Calculated properties

When Al<sub>13</sub>Ag<sub>2</sub> (space group P-3m1) is calculated with DFT-r2SCAN, the bulk modulus is 96 GPa.